Computed values

Formula & Symmetry & Functional & Result \\
\hline
cubic Rb2TcBr6 & #225 & r2SCAN+rVV10 & electrons per atom (filled shells, Rb 4p) 6.0; band centre from the valence band top (filled shells, Rb 4p) -9.36 eV; electrons per atom (filled shells, Tc 4d) 5.3; band centre from the valence band top (filled shells, Tc 4d) -2.64 eV; electrons per atom (filled shells, Br 4p) 5.4; band centre from the valence band top (filled shells, Br 4p) -1.64 eV \\
tetragonal Ir2FeGa & #123 & r²SCAN & electrons per atom (filled shells, Ir 5d) 8.1; band centre from the Fermi level (filled shells, Ir 5d) -3.60 eV; electrons per atom (filled shells, Fe 3d) 6.4; band centre from the Fermi level (filled shells, Fe 3d) -4.17 eV; electrons per atom (filled shells, Ga 4s) 1.1; band centre from the Fermi level (filled shells, Ga 4s) -8.59 eV \\
triclinic C14H10O5 & #2 & r2SCAN+rVV10 & electrons per atom (filled shells, C 2p) 2.6; band centre from the valence band top (filled shells, C 2p) -4.83 eV; electrons per atom (filled shells, H 1s) 0.6; band centre from the valence band top (filled shells, H 1s) -6.05 eV; electrons per atom (filled shells, O 2p) 4.6; band centre from the valence band top (filled shells, O 2p) -4.18 eV \\
orthorhombic Ta4W3Ir & #47 & r²SCAN & electrons per atom (filled shells, Ta 5d) 3.9; band centre from the Fermi level (filled shells, Ta 5d) -2.72 eV; electrons per atom (filled shells, W 5d) 5.0; band centre from the Fermi level (filled shells, W 5d) -2.32 eV; electrons per atom (filled shells, Ir 5d) 7.8; band centre from the Fermi level (filled shells, Ir 5d) -3.95 eV \\
monoclinic Mg2InBi & #11 & r2SCAN+rVV10 & electrons per atom (filled shells, In 5s) 1.5; band centre from the Fermi level (filled shells, In 5s) -5.31 eV; electrons per atom (filled shells, In 5p) 2.6; band centre from the Fermi level (filled shells, In 5p) -3.11 eV; electrons per atom (filled shells, Bi 6s) 1.9; band centre from the Fermi level (filled shells, Bi 6s) -11.19 eV \\
cubic TiVRuSn & #216 & r²SCAN & electrons per atom (filled shells, Ti 3d) 2.9; band centre from the Fermi level (filled shells, Ti 3d) -2.42 eV; electrons per atom (filled shells, V 3d) 4.0; band centre from the Fermi level (filled shells, V 3d) -2.10 eV; electrons per atom (filled shells, Ru 4d) 7.5; band centre from the Fermi level (filled shells, Ru 4d) -2.82 eV \\
orthorhombic SrIn4 & #63 & r²SCAN & electrons per atom (filled shells, In 5s) 1.3; band centre from the Fermi level (filled shells, In 5s) -5.01 eV; electrons per atom (filled shells, In 5p) 2.1; band centre from the Fermi level (filled shells, In 5p) -2.53 eV \\
triclinic Ag6AuSb & #2 & r²SCAN & electrons per atom (filled shells, Ag 4d) 9.9; band centre from the Fermi level (filled shells, Ag 4d) -4.77 eV; electrons per atom (filled shells, Au 5d) 9.8; band centre from the Fermi level (filled shells, Au 5d) -3.95 eV; electrons per atom (filled shells, Sb 5s) 1.8; band centre from the Fermi level (filled shells, Sb 5s) -9.41 eV \\
SrMoO3(HAsO4)·H2O & C2/c & r²SCAN & electrons per atom (filled shells, As 4p) 1.2; band centre from the valence band top (filled shells, As 4p) -4.90 eV; electrons per atom (filled shells, O 2p) 4.9; band centre from the valence band top (filled shells, O 2p) -2.46 eV \\
cubic PdAgZnGa & #216 & r²SCAN & electrons per atom (filled shells, Pd 4d) 9.4; band centre from the Fermi level (filled shells, Pd 4d) -3.43 eV; electrons per atom (filled shells, Ag 4d) 9.8; band centre from the Fermi level (filled shells, Ag 4d) -5.74 eV; electrons per atom (filled shells, Zn 3d) 10; band centre from the Fermi level (filled shells, Zn 3d) -7.87 eV \\
orthorhombic Cd7P10 & #43 & r²SCAN & electrons per atom (filled shells, Cd 4d) 10; band centre from the valence band top (filled shells, Cd 4d) -8.49 eV; electrons per atom (filled shells, P 3p) 4.0; band centre from the valence band top (filled shells, P 3p) -3.12 eV \\
cubic Y3Ni6Al2 & #229 & r²SCAN & electrons per atom (filled shells, Y 4d) 2.2; band centre from the Fermi level (filled shells, Y 4d) -2.38 eV; electrons per atom (filled shells, Ni 3d) 8.9; band centre from the Fermi level (filled shells, Ni 3d) -2.01 eV; electrons per atom (filled shells, Al 3p) 2.4; band centre from the Fermi level (filled shells, Al 3p) -3.13 eV \\
monoclinic Ba8NiPd2 & #12 & r2SCAN+rVV10 & electrons per atom (filled shells, Ba 5p) 6.0; band centre from the Fermi level (filled shells, Ba 5p) -14.31 eV; electrons per atom (filled shells, Ni 3d) 9.2; band centre from the Fermi level (filled shells, Ni 3d) -1.55 eV; electrons per atom (filled shells, Pd 4d) 9.7; band centre from the Fermi level (filled shells, Pd 4d) -2.70 eV \\
Sr3RhAmO6 & R-3c & r²SCAN & electrons per atom (filled shells, Rh 4d) 7.3; band centre from the valence band top (filled shells, Rh 4d) -3.43 eV; electrons per atom (filled shells, Am 6d) 1.3; band centre from the valence band top (filled shells, Am 6d) -4.28 eV; electrons per atom (filled shells, Am 5f) 6.3; band centre from the valence band top (filled shells, Am 5f) -0.64 eV \\
K2NaLiO2 & Ibam & r²SCAN & electrons per atom (filled shells, K 3p) 6.0; band centre from the valence band top (filled shells, K 3p) -13.50 eV; electrons per atom (filled shells, O 2p) 5.4; band centre from the valence band top (filled shells, O 2p) -0.65 eV \\
tetragonal Be2Cm2GeO7 & #113 & r²SCAN & electrons per atom (filled shells, Cm 6d) 1.1; band centre from the valence band top (filled shells, Cm 6d) -3.19 eV; electrons per atom (filled shells, Cm 5f) 7.1; band centre from the valence band top (filled shells, Cm 5f) -0.80 eV; electrons per atom (filled shells, Ge 4s) 0.5; band centre from the valence band top (filled shells, Ge 4s) -8.07 eV \\
monoclinic Ba3ScU2O9 & #8 & r2SCAN+U & electrons per atom (filled shells, Ba 5p) 5.9; band centre from the valence band top (filled shells, Ba 5p) -13.89 eV; electrons per atom (filled shells, Sc 3d) 1.2; band centre from the valence band top (filled shells, Sc 3d) -4.80 eV; electrons per atom (filled shells, U 6d) 1.6; band centre from the valence band top (filled shells, U 6d) -5.40 eV \\
Y3RhPt2In3 & P-62m & r²SCAN & electrons per atom (filled shells, In 5s) 1.1; band centre from the Fermi level (filled shells, In 5s) -5.99 eV; electrons per atom (filled shells, In 5p) 2.2; band centre from the Fermi level (filled shells, In 5p) -2.67 eV \\
orthorhombic Fe3Co3Ge2 & #47 & r²SCAN & electrons per atom (filled shells, Fe 3d) 6.8; band centre from the Fermi level (filled shells, Fe 3d) -2.86 eV; electrons per atom (filled shells, Co 3d) 7.9; band centre from the Fermi level (filled shells, Co 3d) -2.32 eV; electrons per atom (filled shells, Ge 4s) 1.4; band centre from the Fermi level (filled shells, Ge 4s) -9.99 eV \\
monoclinic Rh2GaAs & #14 & r²SCAN & electrons per atom (filled shells, Rh 4d) 8.3; band centre from the Fermi level (filled shells, Rh 4d) -2.62 eV; electrons per atom (filled shells, Ga 4s) 1.2; band centre from the Fermi level (filled shells, Ga 4s) -6.46 eV; electrons per atom (filled shells, Ga 4p) 1.9; band centre from the Fermi level (filled shells, Ga 4p) -3.26 eV \\
orthorhombic YNi3Ga2 & #65 & r²SCAN & electrons per atom (filled shells, Y 4d) 2.1; band centre from the Fermi level (filled shells, Y 4d) -2.63 eV; electrons per atom (filled shells, Ni 3d) 8.9; band centre from the Fermi level (filled shells, Ni 3d) -1.89 eV; electrons per atom (filled shells, Ga 4s) 1.1; band centre from the Fermi level (filled shells, Ga 4s) -7.41 eV \\
monoclinic Hg3ZrSe2Br6 & #14 & r2SCAN+rVV10 & electrons per atom (filled shells, Hg 5d) 9.9; band centre from the valence band top (filled shells, Hg 5d) -5.89 eV; electrons per atom (filled shells, Zr 4d) 2.5; electrons per atom (filled shells, Se 4p) 4.6; band centre from the valence band top (filled shells, Se 4p) -2.20 eV; electrons per atom (filled shells, Br 4p) 5.5 \\
tetragonal Ca2Pd4GeSi3 & #115 & r²SCAN & electrons per atom (filled shells, Pd 4d) 9.3; band centre from the Fermi level (filled shells, Pd 4d) -4.02 eV; electrons per atom (filled shells, Ge 4s) 1.5; band centre from the Fermi level (filled shells, Ge 4s) -8.89 eV; electrons per atom (filled shells, Ge 4p) 3.0; band centre from the Fermi level (filled shells, Ge 4p) -3.48 eV \\
triclinic C16H16Cl2N4O6 & #2 & r2SCAN+rVV10 & electrons per atom (filled shells, C 2p) 2.5; band centre from the valence band top (filled shells, C 2p) -5.08 eV; electrons per atom (filled shells, H 1s) 0.5; band centre from the valence band top (filled shells, H 1s) -6.18 eV; electrons per atom (filled shells, O 2p) 4.8; band centre from the valence band top (filled shells, O 2p) -3.66 eV \\
monoclinic AcTiO3Cl & #12 & r²SCAN & electrons per atom (filled shells, Ac 6d) 1.1; band centre from the valence band top (filled shells, Ac 6d) -2.37 eV; electrons per atom (filled shells, Ac 5f) 0.4; band centre from the valence band top (filled shells, Ac 5f) -1.75 eV; electrons per atom (filled shells, Ti 3d) 1.9; band centre from the valence band top (filled shells, Ti 3d) -2.55 eV \\
stannite Ag2ZnSnTe4 & - & r2SCAN+rVV10 & electrons per atom (filled shells, Sn 5p) 2.2; electrons per atom (filled shells, Te 5s) 1.8; band centre from the Fermi level (filled shells, Te 5s) -11.57 eV; electrons per atom (filled shells, Te 5p) 4.6; band centre from the Fermi level (filled shells, Te 5p) -2.90 eV \\
tetragonal SrIrCuGe2 & #119 & r²SCAN & electrons per atom (filled shells, Ge 4p) 3.2; band centre from the Fermi level (filled shells, Ge 4p) -3.46 eV \\
AlTi4S8 & R-3m & r²SCAN & electrons per atom (filled shells, Al 3p) 1.6; electrons per atom (filled shells, Ti 3d) 2.7; band centre from the Fermi level (filled shells, Ti 3d) -3.25 eV; electrons per atom (filled shells, S 3p) 4.6; band centre from the Fermi level (filled shells, S 3p) -3.87 eV \\
La2Pt3AlGe4 & P-4m2 & r²SCAN & electrons per atom (filled shells, La 5d) 2.2; band centre from the Fermi level (filled shells, La 5d) -2.84 eV; electrons per atom (filled shells, La 4f) 0.2; band centre from the Fermi level (filled shells, La 4f) -1.96 eV; electrons per atom (filled shells, Pt 5d) 8.9; band centre from the Fermi level (filled shells, Pt 5d) -3.96 eV \\
rhombohedral Y4Ru2Pd & #166 & r²SCAN & electrons per atom (filled shells, Y 4d) 2.0; band centre from the Fermi level (filled shells, Y 4d) -1.74 eV; electrons per atom (filled shells, Ru 4d) 7.6; band centre from the Fermi level (filled shells, Ru 4d) -1.46 eV; electrons per atom (filled shells, Pd 4d) 9.3; band centre from the Fermi level (filled shells, Pd 4d) -3.36 eV \\
tetragonal Ce2Re3Si5 & #128 & r²SCAN & electrons per atom (filled shells, Si 3p) 2.6; band centre from the Fermi level (filled shells, Si 3p) -3.82 eV \\
Sc4Pd2ZnIn & R-3m & r²SCAN & electrons per atom (filled shells, In 5s) 1.3; band centre from the Fermi level (filled shells, In 5s) -6.06 eV; electrons per atom (filled shells, In 5p) 2.8; band centre from the Fermi level (filled shells, In 5p) -2.34 eV \\